First-principles data

Task: estimate the DFT (r2SCAN) result for monoclinic Tl<sub>2</sub>VSe<sub>2</sub>F in No. 11.
Answer: magnetic moment on the vanadium atom 1.92 Bohr magnetons

Q: What does r2SCAN+rVV10 give for orthorhombic PaI<sub>2</sub>Br<sub>2</sub> in No. 55?
A: The magnetic moment on the protactinium atom is 0.87 Bohr magnetons.

Q: What does DFT (r2SCAN) give for monoclinic intermetallic Fe<sub>2</sub>Ni<sub>3</sub>Pd<sub>4</sub> in No. 12?
A: The magnetic moment on the iron atom is 3.23 Bohr magnetons.

Task: estimate the DFT (r2SCAN) result for Y2AuB2 in Cmmm.
Answer: magnetic moment on the yttrium atom 0.04 Bohr magnetons

Task: estimate the DFT (r2SCAN) result for tetragonal intermetallic TiTa<sub>3</sub>Nb<sub>4</sub> in No. 123.
Answer: magnetic moment on the titanium atom 0.60 Bohr magnetons and magnetic moment on the niobium atom 0.09 Bohr magnetons

Q: What does DFT (r2SCAN) give for monoclinic lithium scandium neptunium selenide (Li<sub>3</sub>ScNp<sub>2</sub>Se<sub>6</sub>) in No. 12?
A: The magnetic moment on the scandium atom is 0.05 Bohr magnetons and the magnetic moment on the neptunium atom is 3.71 Bohr magnetons.

Q: What does DFT (r2SCAN) give for tetragonal intermetallic Fe<sub>5</sub>Ni<sub>2</sub> in No. 139?
A: The magnetic moment on the nickel atom is 0.83 Bohr magnetons.

Task: estimate the r2SCAN+rVV10 result for trigonal PaP<sub>2</sub>O<sub>6</sub>F<sub>2</sub> in No. 164.
Answer: magnetic moment on the protactinium atom 0.81 Bohr magnetons

Q: What does DFT (r2SCAN) give for rhombohedral intermetallic Sc<sub>4</sub>CoRh<sub>2</sub>Pd in No. 166?
A: The magnetic moment on the cobalt atom is 1.46 Bohr magnetons, the magnetic moment on the rhodium atom is 0.22 Bohr magnetons and the magnetic moment on the palladium atom is 0.11 Bohr magnetons.

Task: estimate the DFT (r2SCAN) result for orthorhombic intermetallic V<sub>6</sub>Mn<sub>5</sub>Ni in No. 71.
Answer: magnetic moment on the nickel atom 0.34 Bohr magnetons

Q: What does DFT (r2SCAN) give for LaAg3Ti4O12 in Im-3?
A: The magnetic moment on the silver atom is 0.32 Bohr magnetons and the magnetic moment on the oxygen atom is 0.09 Bohr magnetons.

Q: What does r2SCAN+rVV10 give for K4BiPu3Se8 in R-3m?
A: The magnetic moment on the plutonium atom is 4.85 Bohr magnetons.

Task: estimate the DFT (r2SCAN) result for rhombohedral sodium rhodium plutonium sulfide (Na<sub>3</sub>RhPu<sub>3</sub>S<sub>8</sub>) in No. 166.
Answer: magnetic moment on the rhodium atom 0.03 Bohr magnetons and magnetic moment on the plutonium atom 4.51 Bohr magnetons

Task: estimate the r2SCAN+rVV10 result for trigonal YbCd(OH)<sub>2</sub>Br<sub>2</sub> in No. 156.
Answer: magnetic moment on the ytterbium atom 0.17 Bohr magnetons

Q: What does DFT (r2SCAN) give for Ta3Mn2Fe in P4/mmm?
A: The magnetic moment on the manganese atom is -0.07 Bohr magnetons and the magnetic moment on the iron atom is 1.45 Bohr magnetons.

Q: What does DFT (r2SCAN) give for orthorhombic intermetallic Co<sub>2</sub>Ni<sub>3</sub>Pt<sub>3</sub> in No. 71?
A: The magnetic moment on the cobalt atom is 2.12 Bohr magnetons.